DFT results

Within r2SCAN, Ca2Pt3CuAl4 (P-4m2) is found to have an ω_p of 4.78 eV, a Fermi velocity v_F (rms) of 6.08 ×10⁵ m/s, a ρ·λ of 13.6 ×10⁻¹⁶ Ω m², a minimum plasma frequency of 3.50 eV, an ω_p,max of 5.30 eV and a ρλ product along the best axis of 10.8 ×10⁻¹⁶ Ω m².
Within r2SCAN, SrY4Mg5 (P4/mmm) is found to have an ω_p of 2.82 eV, a Fermi velocity v_F (rms) of 3.26 ×10⁵ m/s, a ρ·λ of 22.3 ×10⁻¹⁶ Ω m², a minimum plasma frequency of 2.34 eV, an ω_p,max of 3.03 eV and a ρλ product along the best axis of 19.4 ×10⁻¹⁶ Ω m².